At the DFT-r2SCAN level, the (010) facet of monoclinic Cu2GeS3 (top layer CuGeS2, then Cu2S2) shows a theoretical gap at face of 0.43 eV.

At the DFT-r2SCAN level, the (10-2) facet of Ca4GaNbO8 (space group P21/c) (top layer Ca, then O) shows a theoretical gap at face of 3.14 eV.

According to r2SCAN+rVV10, the (310) facet of Na2AuBi (space group Cmcm) (top layer Na, then Bi, Na and 2 Au) has a theoretical gap at face of 0.49 eV.

At the DFT-r2SCAN level, the (010) surface of Ag2SiS3 (space group Cc) (ending in S over SiS) shows a theoretical gap at face of 1.82 eV.

At the r2SCAN+U level, the (10-11) facet of Sr3YFeO6 (space group R-3c) (top layer half a plane of Fe, then O) shows a theoretical gap at face of 0.85 eV.

According to r2SCAN+rVV10, the (010) facet of C2H4LiO5P (space group P21/c) (top layer H, then Li) has a theoretical gap at face of 5.69 eV.

According to r2SCAN+U, the (010) surface of BaMnF4 (space group Cmc21) (ending in F over F and Ba) has a theoretical gap at face of 3.94 eV.

At the DFT-r2SCAN level, the (100) facet of BiMnS2Cl (space group Pnma) (top layer half a plane of S, then Bi) shows a theoretical gap at face of 2.01 eV.

According to DFT-r2SCAN, the (201) facet of bilayer Ruddlesden–Popper La3Ni2O7 (space group Cmcm) (top layer Ni, then La and 2 O) has a theoretical gap at face of 0.26 eV.

According to DFT-r2SCAN, the (110) facet of Zr(AsO4)F (space group C2/m) (top layer F, then O) has a theoretical gap at face of 5.03 eV.

According to r2SCAN+rVV10, the (010) surface of Sm(NH2SO3)3·2H2O (space group P-1) (ending in 3 H over NH2O) (remark: 4f levels left out) has a theoretical gap at face of 5.94 eV.

At the DFT-r2SCAN level, the (001) facet of Ba(N3)2 (space group P21/m) (top layer N, then N, N and Ba) shows a theoretical gap at face of 4.26 eV.

According to r2SCAN+rVV10, the (2-1-15) facet of InGeS3 (space group P-31m) (top layer 0.5 S (out of InGeS3), then Ge0.5S1.5 (out of InGeS3), InGe0.5S1.5 (out of InGeS3), InGeS2.5 (out of InGeS3) and InGeS3) has a theoretical gap at face of 0.63 eV.

At the r2SCAN+rVV10 level, the (10-4) facet of Sr2SiTe2S2 (space group P21/m) (top layer Sr0.5Te0.5 (out of Sr2SiTe2S2), then half a plane of Sr2SiTe2S2, Sr1.5SiTe1.5S2 (out of Sr2SiTe2S2) and Sr2SiTe2S2) shows a theoretical gap at face of 1.32 eV.

At the r2SCAN+U level, the (10-1) facet of Bi2InCrO6 (space group P21/c) (top layer 2 O, then O, Bi2InCr, O, 2 O and O) shows a theoretical gap at face of 1.89 eV.

At the DFT-r2SCAN level, the (110) facet of RbCuO (space group I4/mmm) (top layer 2 Rb, then CuO2) shows a theoretical gap at face of 1.49 eV.

According to DFT-r2SCAN, the (001) surface of Ba3Tb2O5Cl2 (space group I4/mmm) (ending in Cl over Ba) (remark: 4f levels left out) has a theoretical gap at face of 4.00 eV.

At the r2SCAN+U level, the (12-32) facet of In3CrF6 (space group R-3) (top layer In, then F (out of InF2), F, InF (out of InF2), 2 F and F) shows a theoretical gap at face of 1.51 eV.

According to DFT-r2SCAN, the (01-12) surface of akimotoite (MgSiO3) (space group R-3) (ending in O over O and Mg) has a theoretical gap at face of 5.06 eV.

According to DFT-r2SCAN, the (101) surface of Sr2ScO3F (space group P4/nmm) (ending in O (out of ScO) over Sc (out of ScO) and OF) has a theoretical gap at face of 3.72 eV.

At the DFT-r2SCAN level, the (010) facet of Sr3PdIrO6 (space group C2/c) (top layer Sr2O2, then Sr) shows a theoretical gap at face of 0.32 eV.

According to r2SCAN+rVV10, the (100) surface of C4H4BrCsN2O3 (space group P21/c) (ending in H over H and O) has a theoretical gap at face of 3.53 eV.

At the r2SCAN+U level, the (0001) facet of Na2Mn3Cl8 (space group R-3m) (top layer Na, then 4 Cl) shows a theoretical gap at face of 4.19 eV.

According to DFT-r2SCAN, the (100) facet of RhAsS (space group Pca21) (top layer AsS, then 2 Rh) has a theoretical gap at face of 0.32 eV.

At the DFT-r2SCAN level, the (001) facet of LuAlO3 (space group Pnma) (top layer O, then 2 O and Lu) shows a theoretical gap at face of 4.10 eV.

At the r2SCAN+rVV10 level, the (100) surface of Zn2Sn2SbAs3 (space group C2) (ending in half a plane of As over ZnSn) shows a theoretical gap at face of 0.17 eV.

According to r2SCAN+U, the (221) facet of LaCoB3O7 (space group Cmme) (top layer 2 O, then B) has a theoretical gap at face of 3.10 eV.

According to DFT-r2SCAN, the (110) facet of AgBS2 (space group I-42d) (top layer S, then AgB) has a theoretical gap at face of 2.19 eV.

According to DFT-r2SCAN, the (100) facet of åkermanite (Ca2MgSi2O7) (top layer O, then Ca) has a theoretical gap at face of 3.95 eV.

According to DFT-r2SCAN, the (110) surface of BaGd2O4 (space group Fd-3m) (ending in half a plane of Gd over O) has a theoretical gap at face of 1.61 eV.

According to DFT-r2SCAN, the (01-12) facet of 1:2 ordered perovskite Ba3MgTa2O9 (top layer half a plane of O, then BaTaO) has a theoretical gap at face of 3.89 eV.

According to r2SCAN+rVV10, the (10-14) facet of Ca4MgSe5 (space group R-3m) (top layer Se (out of CaSe), then Ca (out of CaSe), Se (out of CaSe), Ca (out of CaSe) and MgSe) has a theoretical gap at face of 1.24 eV.